PBEsol on HSE06 geometries run on SiO2/Si(001) stack (structure 2), regular Si-Si bond with added 2 F (charge 0; 1.1 Å into the Si from the interface; nearest its centre are Si at 1.3 Å, O at 1.5 Å and F at 1.5 Å) in a stack (remark: atoms' shifts narrowly missed their lab check; one small model of the interface) finished: initial-state Si 2p binding-energy shift caused by the defect (one atom 3.1 Å from the defect's centre) = -0.07 eV, initial-state Si 2p binding-energy shift caused by the defect (one atom 3.4 Å from the defect's centre) = 0.07 eV, initial-state O 1s binding-energy shift caused by the defect (mean over 2 atoms 3.5 Å from the defect's centre) = 0.01 eV, initial-state O 1s binding-energy shift caused by the defect (one atom 3.8 Å from the defect's centre) = -0.05 eV, initial-state Si 2p binding-energy shift caused by the defect (one atom 4.1 Å from the defect's centre) = -0.12 eV, initial-state Si 2p binding-energy shift caused by the defect (one atom 4.4 Å from the defect's centre) = -0.16 eV